DFT results

TlHoSe2 in R-3m was studied in r2SCAN with spin–orbit coupling, where its ratio of a-axis electrical conductivity to relaxation time at 900 K without doping equals 0.0018 ×10¹⁸ per Ω m s and its σc/τ (undoped, 900 K) equals 0.0036 ×10¹⁸ per Ω m s.
HfZrTiNi3PdAs4 in Pm was studied in HSE06 with spin–orbit coupling, where its intrinsic conductivity normalised by the relaxation time τ at 300 K equals 18 ×10¹⁸ per Ω m s, its intrinsic conductivity normalised by the relaxation time τ at 600 K equals 20 ×10¹⁸ per Ω m s and its intrinsic conductivity normalised by the relaxation time τ at 900 K equals 23 ×10¹⁸ per Ω m s.
HoAuSn in F-43m was studied in DFT-HSE06, where its intrinsic conductivity normalised by the relaxation time τ at 300 K equals 0.095 ×10¹⁸ per Ω m s, its intrinsic conductivity normalised by the relaxation time τ at 600 K equals 1.8 ×10¹⁸ per Ω m s and its intrinsic conductivity normalised by the relaxation time τ at 900 K equals 5.8 ×10¹⁸ per Ω m s.
Within r2SCAN with spin–orbit coupling, AgCd2GaSe4 in I-42m (remark: The undoped crystal's own electrons and holes change the coefficient by 10 μV/K or more up to 10¹⁸ per cm³ at 900 K, and the second set's often at heavier doping and lower temperature too. Those values hang on the gap, and on giving electrons and holes the same relaxation time. r2SCAN usually makes a gap too narrow. HSE06 gives these bands a gap of 1.39 eV) is found to have a ratio of a-axis electrical conductivity to relaxation time at 600 K without doping of 0.00088 ×10¹⁸ per Ω m s, a ratio of a-axis electrical conductivity to relaxation time at 900 K without doping of 0.030 ×10¹⁸ per Ω m s, a σc/τ (undoped, 600 K) of 0.00095 ×10¹⁸ per Ω m s and a σc/τ (undoped, 900 K) of 0.032 ×10¹⁸ per Ω m s.
CoAuS2 in R-3m was studied in HSE06 with spin–orbit coupling, where its intrinsic conductivity normalised by the relaxation time τ at 600 K equals 7.8e-05 ×10¹⁸ per Ω m s and its intrinsic conductivity normalised by the relaxation time τ at 900 K equals 0.0073 ×10¹⁸ per Ω m s.
LiAlSi in F-43m was studied in HSE06 with spin–orbit coupling, where its intrinsic conductivity normalised by the relaxation time τ at 300 K equals 0.00035 ×10¹⁸ per Ω m s, its intrinsic conductivity normalised by the relaxation time τ at 600 K equals 0.10 ×10¹⁸ per Ω m s and its intrinsic conductivity normalised by the relaxation time τ at 900 K equals 0.86 ×10¹⁸ per Ω m s.
TlPrTe2 in R-3m was studied in r2SCAN with spin–orbit coupling (remark: The undoped crystal's own electrons and holes change the coefficient by 10 μV/K or more up to 10¹⁸ per cm³ at 900 K, and the second set's often at heavier doping and lower temperature too. Those values hang on the gap, and on giving electrons and holes the same relaxation time. r2SCAN usually makes a gap too narrow. In the DFT code and without spin-orbit coupling, HSE06 gives these bands a gap of 0.95 eV), where its intrinsic conductivity normalised by the relaxation time τ at 600 K equals 0.011 ×10¹⁸ per Ω m s and its intrinsic conductivity normalised by the relaxation time τ at 900 K equals 0.16 ×10¹⁸ per Ω m s.
LaAgPb in P6_3mc was studied in r2SCAN with spin–orbit coupling (remark: The undoped crystal's own electrons and holes change the coefficient by 10 μV/K or more up to 10²⁰ per cm³ at 300 K, up to 10²⁰ at 600 K and up to 10²⁰ at 900 K, and the second set's often at heavier doping and lower temperature too. Those values, of which some even have their sign reversed, hang on the overlap, and on giving electrons and holes the same relaxation time. r2SCAN can close a real gap), where its ratio of a-axis electrical conductivity to relaxation time at 300 K without doping equals 23 ×10¹⁸ per Ω m s, its ratio of a-axis electrical conductivity to relaxation time at 600 K without doping equals 24 ×10¹⁸ per Ω m s, its ratio of a-axis electrical conductivity to relaxation time at 900 K without doping equals 27 ×10¹⁸ per Ω m s, its σc/τ (undoped, 300 K) equals 7.6 ×10¹⁸ per Ω m s, its σc/τ (undoped, 600 K) equals 9.4 ×10¹⁸ per Ω m s and its σc/τ (undoped, 900 K) equals 13 ×10¹⁸ per Ω m s.
YCuS2 in P2_12_12_1 was studied in r2SCAN with spin–orbit coupling (remark: The undoped crystal's own electrons and holes change the coefficient by 10 μV/K or more up to 10¹⁸ per cm³ at 900 K, and the second set's often at heavier doping and lower temperature too. Those values hang on the gap, and on giving electrons and holes the same relaxation time. r2SCAN usually makes a gap too narrow. HSE06 gives these bands a gap of 2.10 eV), where its ratio of a-axis electrical conductivity to relaxation time at 900 K without doping equals 0.0031 ×10¹⁸ per Ω m s, its intrinsic electrical conductivity in the b direction divided by the relaxation time at 900 K equals 0.0019 ×10¹⁸ per Ω m s and its σc/τ (undoped, 900 K) equals 0.0013 ×10¹⁸ per Ω m s.
MoSeS in P-3m1 was studied in HSE06 with spin–orbit coupling, where its intrinsic conductivity normalised by the relaxation time τ at 900 K equals 0.0047 ×10¹⁸ per Ω m s.
Within DFT-HSE06, PrP5 in P2_1/m is found to have an undoped electrical conductivity over relaxation time along the best-conducting direction at 300 K of 7.3e-05 ×10¹⁸ per Ω m s, an undoped electrical conductivity over relaxation time along the best-conducting direction at 600 K of 0.034 ×10¹⁸ per Ω m s, an undoped electrical conductivity over relaxation time along the best-conducting direction at 900 K of 0.35 ×10¹⁸ per Ω m s, a second-highest principal conductivity over scattering time at 300 K without doping of 4.5e-05 ×10¹⁸ per Ω m s, a second-highest principal conductivity over scattering time at 600 K without doping of 0.020 ×10¹⁸ per Ω m s and a second-highest principal conductivity over scattering time at 900 K without doping of 0.20 ×10¹⁸ per Ω m s.
ordered ZnSn0.5Si0.5P2 in I-4 was studied in HSE06 with spin–orbit coupling, where its ratio of a-axis electrical conductivity to relaxation time at 900 K without doping equals 4.3e-05 ×10¹⁸ per Ω m s and its σc/τ (undoped, 900 K) equals 4.8e-05 ×10¹⁸ per Ω m s.
Ba2ZnBiSb in Cmc2_1 was studied in HSE06 with spin–orbit coupling, where its intrinsic conductivity normalised by the relaxation time τ at 300 K equals 0.0053 ×10¹⁸ per Ω m s, its intrinsic conductivity normalised by the relaxation time τ at 600 K equals 0.15 ×10¹⁸ per Ω m s and its intrinsic conductivity normalised by the relaxation time τ at 900 K equals 0.62 ×10¹⁸ per Ω m s.
brownmillerite Ba2In2O5 was studied in r2SCAN with spin–orbit coupling, where its ratio of a-axis electrical conductivity to relaxation time at 900 K without doping equals 0.00075 ×10¹⁸ per Ω m s, its intrinsic electrical conductivity in the b direction divided by the relaxation time at 900 K equals 0.00096 ×10¹⁸ per Ω m s and its σc/τ (undoped, 900 K) equals 0.0011 ×10¹⁸ per Ω m s.
Within r2SCAN with spin–orbit coupling, WO3 in Pnma (remark: The undoped crystal's own electrons and holes change the coefficient by 10 μV/K or more up to 10¹⁹ per cm³ at 900 K, and the second set's often at heavier doping and lower temperature too. Those values hang on the gap, and on giving electrons and holes the same relaxation time. r2SCAN usually makes a gap too narrow. HSE06 gives these bands a gap of 1.95 eV) is found to have an intrinsic conductivity normalised by the relaxation time τ at 900 K of 0.025 ×10¹⁸ per Ω m s.
BaMgSi in Pnma was studied in HSE06 with spin–orbit coupling, where its ratio of a-axis electrical conductivity to relaxation time at 300 K without doping equals 0.0020 ×10¹⁸ per Ω m s, its ratio of a-axis electrical conductivity to relaxation time at 600 K without doping equals 0.20 ×10¹⁸ per Ω m s, its ratio of a-axis electrical conductivity to relaxation time at 900 K without doping equals 1.1 ×10¹⁸ per Ω m s, its intrinsic electrical conductivity in the b direction divided by the relaxation time at 300 K equals 0.0030 ×10¹⁸ per Ω m s, its intrinsic electrical conductivity in the b direction divided by the relaxation time at 600 K equals 0.32 ×10¹⁸ per Ω m s and its intrinsic electrical conductivity in the b direction divided by the relaxation time at 900 K equals 1.9 ×10¹⁸ per Ω m s.